- amorphous SiO₂ surface with OH at an areal density of 4.1 nm⁻², Si atom (in C4H10O2Si; bonded to 2 O, and to 2 O of the surface) of the adsorbed product of the step O-H* + O-Si(OEt)3* → (O)2Si(OEt)2* + EtOH (earlier: Si(OEt)4 binds at O-H and loses OEt as EtOH), at a coverage of 0.69/nm²: r2SCAN+rVV10 (remark: one small patch, and a learned potential made the glass; the surface is metastable, as it has a lower form; the product may have lower forms) shortest Si-O bond distance 1.61 Å, longest Si–O bond length 1.62 Å, distance from Si to the nearest surface O atom 1.63 Å, Si-O bond length to surface (max) 1.66 Å, Δz above the uppermost heavy atom of the adsorbate-free surface 0.5 Å